First-principles data

Calculations on BaGa2H2 (space group P-3m1) with HSE06 + SOC yield a relaxation-time-normalized electrical conductivity of the undoped crystal at room temperature of 17 ×10¹⁸ per Ω m s, a relaxation-time-normalized electrical conductivity of the undoped crystal at 600 K of 20 ×10¹⁸ per Ω m s and a relaxation-time-normalized electrical conductivity of the undoped crystal at 900 K of 24 ×10¹⁸ per Ω m s.

Calculations on TbAgPb (space group P63mc) with r2SCAN + SOC (remark: The undoped crystal's own electrons and holes change the coefficient by 10 μV/K or more up to 10²⁰ per cm³ at 300 K, up to 10²⁰ at 600 K and up to 10²¹ at 900 K, and the second set's often at heavier doping and lower temperature too. Those values, of which some even have their sign reversed, hang on the overlap, and on giving electrons and holes the same relaxation time. r2SCAN can close a real gap. In the DFT code and without spin-orbit coupling, HSE06 gives these bands no gap) yield an undoped electrical conductivity over relaxation time along the a axis at room temperature of 76 ×10¹⁸ per Ω m s, an undoped electrical conductivity over relaxation time along the a axis at 600 K of 75 ×10¹⁸ per Ω m s, an undoped electrical conductivity over relaxation time along the a axis at 900 K of 75 ×10¹⁸ per Ω m s, an undoped electrical conductivity over relaxation time along the c axis at room temperature of 28 ×10¹⁸ per Ω m s, an undoped electrical conductivity over relaxation time along the c axis at 600 K of 30 ×10¹⁸ per Ω m s and an undoped electrical conductivity over relaxation time along the c axis at 900 K of 33 ×10¹⁸ per Ω m s.

With r2SCAN + SOC, we obtain for scandium sesquiselenide (space group Fddd) (remark: The undoped crystal's own electrons and holes change the coefficient by 10 μV/K or more up to 10¹⁸ per cm³ at 900 K, and the second set's often at heavier doping and lower temperature too. Those values hang on the gap, and on giving electrons and holes the same relaxation time. r2SCAN usually makes a gap too narrow. HSE06 gives these bands a gap of 1.30 eV) a relaxation-time-normalized electrical conductivity of the undoped crystal at 600 K of 0.0022 ×10¹⁸ per Ω m s and a relaxation-time-normalized electrical conductivity of the undoped crystal at 900 K of 0.059 ×10¹⁸ per Ω m s.

With HSE06 + SOC, we obtain for W2SeS3 (space group P-6m2) a relaxation-time-normalized electrical conductivity of the undoped crystal at 600 K of 0.00012 ×10¹⁸ per Ω m s and a relaxation-time-normalized electrical conductivity of the undoped crystal at 900 K of 0.0078 ×10¹⁸ per Ω m s.

With r2SCAN + SOC, we obtain for cubic Ca3AsN (remark: The undoped crystal's own electrons and holes change the coefficient by 10 μV/K or more up to 10¹⁸ per cm³ at 900 K, and the second set's often at heavier doping and lower temperature too. Those values hang on the gap, and on giving electrons and holes the same relaxation time. r2SCAN usually makes a gap too narrow. HSE06 gives these bands a gap of 1.44 eV) a relaxation-time-normalized electrical conductivity of the undoped crystal at 600 K of 0.00020 ×10¹⁸ per Ω m s and a relaxation-time-normalized electrical conductivity of the undoped crystal at 900 K of 0.011 ×10¹⁸ per Ω m s.

With r2SCAN + SOC, we obtain for ordered CaMgGe0.5Si0.5 (space group P4mm) (remark: The undoped crystal's own electrons and holes change the coefficient by 10 μV/K or more up to 10¹⁸ per cm³ at 300 K, up to 10¹⁹ at 600 K and up to 10²⁰ at 900 K, and the second set's often at heavier doping and lower temperature too. Those values hang on the gap, and on giving electrons and holes the same relaxation time. r2SCAN usually makes a gap too narrow. HSE06 gives these bands a gap of 0.45 eV) an undoped electrical conductivity over relaxation time along the a axis at room temperature of 0.029 ×10¹⁸ per Ω m s, an undoped electrical conductivity over relaxation time along the a axis at 600 K of 1.2 ×10¹⁸ per Ω m s, an undoped electrical conductivity over relaxation time along the a axis at 900 K of 5.2 ×10¹⁸ per Ω m s, an undoped electrical conductivity over relaxation time along the c axis at room temperature of 0.0054 ×10¹⁸ per Ω m s, an undoped electrical conductivity over relaxation time along the c axis at 600 K of 0.30 ×10¹⁸ per Ω m s and an undoped electrical conductivity over relaxation time along the c axis at 900 K of 1.4 ×10¹⁸ per Ω m s.

With HSE06 + SOC, we obtain for SrAg2SiSe4 (space group I222) an undoped electrical conductivity over relaxation time along the a axis at 600 K of 0.00028 ×10¹⁸ per Ω m s, an undoped electrical conductivity over relaxation time along the a axis at 900 K of 0.012 ×10¹⁸ per Ω m s, an undoped electrical conductivity over relaxation time along the b axis at 600 K of 0.00018 ×10¹⁸ per Ω m s, an undoped electrical conductivity over relaxation time along the b axis at 900 K of 0.0076 ×10¹⁸ per Ω m s, an undoped electrical conductivity over relaxation time along the c axis at 600 K of 0.00011 ×10¹⁸ per Ω m s and an undoped electrical conductivity over relaxation time along the c axis at 900 K of 0.0046 ×10¹⁸ per Ω m s.

Calculations on AgInF4 (space group P21/c) with r2SCAN + SOC (remark: The undoped crystal's own electrons and holes change the coefficient by 10 μV/K or more up to 10¹⁸ per cm³ at 900 K, and the second set's often at heavier doping and lower temperature too. Those values hang on the gap, and on giving electrons and holes the same relaxation time. r2SCAN usually makes a gap too narrow. HSE06 gives these bands a gap of 2.61 eV; The holes are so heavy that they may hop rather than move in bands, which the calculation assumes) yield a σ/τ (undoped, best-conducting axis, 900 K) of 0.010 ×10¹⁸ per Ω m s, a σ/τ (no doping, second principal direction, T = 900 K) of 0.010 ×10¹⁸ per Ω m s and a relaxation-time-normalized conductivity at 900 K (undoped, third-highest principal value) of 0.0092 ×10¹⁸ per Ω m s.

Calculations on Hf2Pd2AlBi (space group I-42d) with HSE06 + SOC yield a relaxation-time-normalized electrical conductivity of the undoped crystal at room temperature of 6e-05 ×10¹⁸ per Ω m s, a relaxation-time-normalized electrical conductivity of the undoped crystal at 600 K of 0.040 ×10¹⁸ per Ω m s and a relaxation-time-normalized electrical conductivity of the undoped crystal at 900 K of 0.46 ×10¹⁸ per Ω m s.

With r2SCAN + SOC, we obtain for chalcopyrite silver gallium diselenide (space group I-42d) (remark: The undoped crystal's own electrons and holes change the coefficient by 10 μV/K or more up to 10¹⁸ per cm³ at 900 K, and the second set's often at heavier doping and lower temperature too. Those values hang on the gap, and on giving electrons and holes the same relaxation time. r2SCAN usually makes a gap too narrow. HSE06 gives these bands a gap of 1.37 eV) a relaxation-time-normalized electrical conductivity of the undoped crystal at 600 K of 0.0015 ×10¹⁸ per Ω m s and a relaxation-time-normalized electrical conductivity of the undoped crystal at 900 K of 0.042 ×10¹⁸ per Ω m s.

With r2SCAN + SOC, we obtain for B1 yttrium monoarsenide (remark: The undoped crystal's own electrons and holes change the coefficient by 10 μV/K or more up to 10²⁰ per cm³ at 300 K, up to 10²⁰ at 600 K and up to 10²¹ at 900 K, and the second set's often at heavier doping and lower temperature too. Those values, of which some even have their sign reversed, hang on the overlap, and on giving electrons and holes the same relaxation time. r2SCAN can close a real gap. HSE06 gives these bands no gap) a relaxation-time-normalized electrical conductivity of the undoped crystal at room temperature of 60 ×10¹⁸ per Ω m s, a relaxation-time-normalized electrical conductivity of the undoped crystal at 600 K of 62 ×10¹⁸ per Ω m s and a relaxation-time-normalized electrical conductivity of the undoped crystal at 900 K of 65 ×10¹⁸ per Ω m s.

Calculations on antimony(III) sulfide (space group C2/m) with HSE06 + SOC yield a relaxation-time-normalized electrical conductivity of the undoped crystal at 900 K of 0.00034 ×10¹⁸ per Ω m s.